DFT results

crystal, symmetry, case, measured, functional, remark, result
tetragonal FK3O4, "I4/mmm, no. 139", -, -, SevenNet-l3i5 (machine-learned potential), without LO-TO splitting, highest zone-center phonon frequency 1173 cm-1
monoclinic CdCl4K2, "C2/m, no. 12", -, -, PBEsol+D3, -, calculated band gap 3.46 eV
CsB3S5, P1, -, -, GGA-PBEsol, -, bulk modulus 21 GPa
orthorhombic antimony triselenide, -, uniaxial strain ε = +2% along [001], "unstrained Sb2Se3 (orthorhombic, Pnma): smallest direct gap = 1.17 eV (298 K)", B3PW91, -, calculated smallest direct gap 2.061 eV
monoclinic GePbS6Se2Zr2, "Cm, no. 8", at 3 gigapascals, -, PET-OMat-S+D3(BJ) (machine-learned potential), -, lowest optical phonon at the zone centre (negative if imaginary) 40.18 cm⁻¹
TiWGeSi3, C2, -, -, PET-OMat-S (machine-learned potential), -, formation energy -0.36 eV/atom
D022 vanadium trialuminide, "I4/mmm, no. 139", "(110) biaxial strain, ε∥ = +1%, ε⊥ = 0", -, HISS, -, "energy relative to the unstrained cell 3.206 meV/atom; mean in-plane stress, positive in tension 3.526 GPa"
Al4PAsSb2, R3m, +3.6% shear strain between [1-100] and [11-20], -, HSE, -, lowest optical phonon at the zone centre (negative if imaginary) 46.76 cm⁻¹
Cs2SnGeF2Br4, Pm, -, -, HSE, doubtful: the cell and its end members may not have kept one structure, energy of mixing from CsSnFBr2 and CsGeFBr2 in the P21/m structure 2.280 meV/atom
Pd7Ag, Fm-3m, -, -, HSE12s, -, calculated band gap 0.00 eV
trigonal Cu2KNaSe2, "P-3m1, no. 164", under biaxial strain of -1% in the (0001) plane, -, HSE, -, strain normal to the (0001) plane 0.704 %
trigonal HHgPSi, "P3m1, no. 156", -, -, rev-vdW-DF2, -, calculated band gap 1.30 eV